When the (0 0 1) facet of Sc$_2$Ti$_2$Sn$_2$N (I4/mmm, tetragonal) (film 7.4 angstroms in thickness) is calculated with r2SCAN+rVV10, the density of states N(E) averaged over approximately E$_F$ ± 0.2 eV is 0.717 states/eV per atom.
We ran r²SCAN on the (1 0 1) facet of Zr$_5$Fe$_4$Rh (P4/mmm, tetragonal) (film 12.4 angstroms in thickness) and found that its density of states N(E) averaged over approximately E$_F$ ± 0.2 eV is 0.727 states/eV per atom, its spin polarization near the Fermi level is -12.70 % and its largest single-site spin moment (m$_{max}$) is 2.631 Bohr magnetons.
When the (1 1 0) facet of La$_4$Ir$_2$Rh (C2/m, monoclinic) (film 12.2 angstroms in thickness) is calculated with r²SCAN, the density of states N(E) averaged over approximately E$_F$ ± 0.2 eV is 0.673 states/eV per atom.
We ran PBEsol on the (1 0 0) facet of Zr$_2$Zn$_3$ (P4/mbm, tetragonal) (film 12.9 angstroms in thickness) and found that its density of states N(E) averaged over approximately E$_F$ ± 0.2 eV is 0.650 states/eV per atom.
When the (10-10) surface of LaCuIn (P-62m) (6.4 Å film) is calculated with HSE06, the density of states N(E) averaged over approximately E$_F$ ± 0.2 eV is 0.804 states/eV per atom.
We ran HSE06 on the (1 0 0) facet of PdGeBi (C2/m, monoclinic) (film 4.4 angstroms in thickness) and found that its density of states N(E) averaged over approximately E$_F$ ± 0.2 eV is 0.394 states/eV per atom.
We ran LDA on the (1 0 1) facet of ZrTaC$_2$ (P4/nmm, tetragonal) (film 9.1 angstroms in thickness) and found that its density of states N(E) averaged over approximately E$_F$ ± 0.2 eV is 0.255 states/eV per atom.
When Ir$_2$BiO$_6$ (P$\bar{3}$1m, trigonal) is calculated with PBEsol (remark: not the ground state), the density of states N(E) averaged over approximately E$_F$ ± 0.2 eV is 0.636 states/eV per atom, the spin polarization near the Fermi level is -24.49 %, the Voigt–Reuss–Hill shear modulus is 55.72 GPa, the E$_{VRH}$ is 147.4 GPa, the elastic modulus C$_{11}$ is 258.8 GPa and the elastic modulus C$_{12}$ is 147.6 GPa.
We ran r²SCAN on CoPt5 (Cmmm) and found that its density of states N(E) averaged over approximately E$_F$ ± 0.2 eV is 0.923 states/eV per atom, its spin polarization near the Fermi level is -12.53 % and its largest single-site spin moment (m$_{max}$) is 2.327 Bohr magnetons.
We ran PBEsol on the (1 0 0) facet of BaIr$_2$GaSn (P4/nmm, tetragonal) (film 8.9 angstroms in thickness) and found that its density of states N(E) averaged over approximately E$_F$ ± 0.2 eV is 0.532 states/eV per atom.
We ran HSEsol on the (0 0 1) facet of Sr$_2$Rh$_3$Sb$_4$ (Fmmm, orthorhombic) (film 6.6 angstroms in thickness) and found that its density of states N(E) averaged over approximately E$_F$ ± 0.2 eV is 0.523 states/eV per atom.
We ran HSE06 on the (0 0 1) facet of Ni$_8$InSn$_2$ (Immm, orthorhombic) (film 10.9 angstroms in thickness) and found that its density of states N(E) averaged over approximately E$_F$ ± 0.2 eV is 0.555 states/eV per atom.
When a two-dimensional (2D) nanosheet of Ti$_2$CF$_2$ MXene (1 ML) is calculated with HSE06+D3(BJ), the density of states N(E) averaged over approximately E$_F$ ± 0.2 eV is 0.276 states/eV per atom.
When the (10$\bar{1}$0) facet of RuIr (P$\bar{3}$m1, trigonal) (film 7.0 angstroms in thickness) is calculated with WC, the density of states N(E) averaged over approximately E$_F$ ± 0.2 eV is 1.224 states/eV per atom.
We ran HSEsol on the (1 0 0) facet of ZrTi$_2$In$_5$ (I4/mmm, tetragonal) (film 6.4 angstroms in thickness) and found that its density of states N(E) averaged over approximately E$_F$ ± 0.2 eV is 0.707 states/eV per atom.
When Zr$_3$Ni$_4$Si$_2$ (P$\bar{6}$2m, hexagonal) is calculated with vdW-DF3-opt1, the density of states N(E) averaged over approximately E$_F$ ± 0.2 eV is 0.902 states/eV per atom.